Within r²SCAN, a (001) slab of Cr-Pd-Au compound CrPd₅Au₆ in Immm (6.0 Å film) (remark: not the ground state) is found to have a surface energy of 1.4 J/m².

Within PET-OMat-S (machine-learned potential), a (010) slab of Mg-La-Y-Ir compound Mg₃LaY₂Ir₃ in Amm2 (6.3 Å film) is found to have a surface energy of 1.2 J/m².

A (101̄0) slab of lanthanum zinc germanide (La₂Zn₆Ge₃) in P6̄2m (19.7 Å film) was studied in r²SCAN, where its surface energy equals 1.1 J/m².

A (100) slab of Hf-Zr-Ag compound HfZrAg in P4/nmm (7.7 Å film) was studied in LDA (remark: doubtful: it includes the strain energy of another functional's geometry), where its surface energy equals 2.1 J/m².

Within r2SCAN+SOC, a (010) slab of niobium platinum germanide (NbPtGe) in Pnma (5.9 Å film) is found to have a surface energy of 2.0 J/m².

Within rMS-RPBEl, a (100) slab of Au-Cu compound AuCu₅ in Cmmm (7.3 Å film) (remark: doubtful: it includes the strain energy of another functional's geometry) is found to have a surface energy of 1.5 J/m².

A (100) slab of Co-Pd compound Co₆Pd in I4/mmm (3.8 Å film) was studied in r2SCAN+rVV10 (remark: doubtful: it includes the strain energy of another functional's geometry), where its surface energy equals 2.7 J/m².

Within GGA-PBEsol, a (010) slab of nickel cobalt selenide (NiCo₂Se₄) in C2/m (7.1 Å film) is found to have a surface energy of 0.8 J/m².

The (101) surface of PbSnSe2 in P4/nmm (8.0 Å film) was studied in PET-MAD-S 1.6 (machine-learned potential), where its surface energy equals 0.3 J/m².

A (010) slab of AuAsTe in Cm (8.0 Å film) was studied in GGA-PBEsol, where its surface energy equals 0.8 J/m².

Within PET-OMat-S (machine-learned potential), a (010) slab of yttrium gold germanide (Y₃Au₂Ge₄) in C2/m (8.7 Å film) is found to have a surface energy of 0.9 J/m².

Within GGA-PBEsol, a (010) slab of Ti-Pt compound TiPt₂ in Immm (7.5 Å film) is found to have a surface energy of 2.8 J/m².

A (110) slab of V-Mo-Cr compound V₂MoCr in Fm3̄m (12.6 Å film) was studied in MS0 (remark: doubtful: it includes the strain energy of another functional's geometry), where its surface energy equals 3.0 J/m².

The (010) surface of Mo2P3As in Cm (6.3 Å film) was studied in PET-OMAD-S (machine-learned potential), where its surface energy equals 2.2 J/m².

The (101) surface of Nb5Mo4Al in P4/mmm (9.5 Å film) was studied in r²SCAN, where its surface energy equals 3.0 J/m².

A (010) slab of Cd₃STe₂ in Imm2 (13.3 Å film) was studied in PET-OMat-S+D3(BJ) (machine-learned potential), where its surface energy equals 0.4 J/m².